Calculated properties

Si (space group Fd-3m, No. 227), substitutional Pt on the Si site at the 90° Shockley partial dislocation, Burgers vector 1/6⟨112⟩, line along ⟨110⟩, glide plane (111), core structure: glide set, with the single-period reconstruction, one defect per 15.4 Å of line by DFT (r2SCAN) (remark: this method missed its lab check) -> Eb to the dislocation (q = 0, Eb > 0 attractive) 1.54 eV, Eb to the dislocation (q = -1, Eb > 0 attractive) 1.56 eV
monoclinic ZrO2 (space group P2_1/c, No. 14), carbon on the oxygen site, O_3c site, defect charge -2, scattering by carriers omitted, directional average by PBEsol (partly with r²SCAN force constants) + T-matrix and Boltzmann transport (remark: the same calculation in r2SCAN missed its lab check on dopants that give free carriers; the defect's scattering is probably a little low; the host's anharmonic force constants fit less well than usual) -> number density of defects degrading the 300 K lattice thermal conductivity by 10% 7.5e+19 cm^-3
hydrolytic Si–O cleavage facilitated by aqueous ethylenediamine in a Si(OSiH3)3-OH cluster representing SiO2, extra explicit waters: 3, etchant: 1 M, mechanism: associative by PBE0-D3(BJ)/SMD//B3LYP-D4 (remark: this method missed its lab check) -> G_rel of TS4 (Si-O scission, H transfer, T = 25 °C, isolated reactants as zero) 50.6 kJ/mol, relative Gibbs energy of the post-reaction complex (25 °C, separated reactants as zero) -2.4 kJ/mol
bare Co(0001), ordered monolayer of the phosphonic acid C6H6F9O3P (R-PO(OH)2 → RPO3H* + ½ H2, R = 1H,1H,2H,2H-perfluorohexyl), 2.72 molecules per nm², 1 per cell by optB88-vdW on rev-vdW-DF2 geometries (remark: not checked against measurements; noisy by about 0.05 eV) -> substrate workfunction (WF) before SAM deposition 5.23 eV